Calculated properties

When CsFe4Te4 [Imm2] is calculated with r2SCAN, the largest atomic magnetic moment is 3.16 Bohr magnetons, the saturation magnetization is 0.00 T and the energy of the lowest non-ferromagnetic order relative to the ferromagnetic state is -137 meV per magnetic atom.
When O4Sc2Y [Cmcm] is calculated with phonons alone in r2SCAN, at 300 K, the mean free path of conduction electrons at room temperature with the r2SCAN meta-GGA is 5.9 nm.
When the (111) face of zeta-Fe2N-type ditungsten carbide is calculated with r2SCAN, the γ_surf is 2.82 J/m².
We ran strained cells' stresses (r2SCAN+rVV10) on Au3Bi4La3 [I-43d] (temperature: 300, bands: hse06, carriers: holes, doping: 19) and found that its longitudinal modulus used as AMSET input is 126 GPa.
We ran r2SCAN+rVV10 on AsIn14La [P4/mmm] and found that its cell volume per atom is 26.2 Å³ per atom.
We ran r2SCAN+rVV10 on KBaCu2Sb2 [P21/c] and found that its magnetic moment is 0.00 μB/atom.
When AsB2P [I-42d] is calculated with HSEsol, the cell volume per atom is 12.3 Å³ per atom.
We ran r2SCAN on 10H-SiC [P3m1] and found that its piezoelectric d coefficient for hydrostatic loading is 0.1 pC/N, its minimum principal strain per unit electric field along the polar axis is 0.0 pC/N, its largest shear component of the piezoelectric tensor dij is 0.1 pC/N and its maximum thickness-shear electromechanical coupling coefficient k² is 0.0 %.
When Br6SnTl2 [Fm-3m] is calculated with r2SCAN, the cell volume per atom is 32.6 Å³ per atom.
We ran PBEsol on BCa2N2 [R-3m] and found that its magnetic moment is 0.00 μB/atom.
When Mg7O8V [Fm-3m] is calculated with r2SCAN+U, the calculated band gap is 2.40 eV.
When Mg4CdS5 [Cmc21] is calculated with r2SCAN, Reuss's bound at 300 K, the bulk modulus (Reuss bound) at room temperature calculated with r²SCAN is 58.3 GPa.